| crystal | symmetry | case | functional | remark | result |
|---|---|---|---|---|---|
| AlLaSi2 | P-3m1 | - | r2SCAN+SOC | doubtful: it includes the strain energy of another functional's geometry | ΔH_f -0.6 eV atom⁻¹ |
| MnS2 | - | Fe substituting for Mn in a sheet, 8.33% Fe | HSEsol | doubtful: the k-mesh, or the interpolation on it, may be too coarse | calculated widest band gap in the vicinity of the Fermi level 0.623 eV; calculated highest occupied to lowest unoccupied eigenvalue gap 0.327 eV; cell spin magnetic moment 33 Bohr magnetons |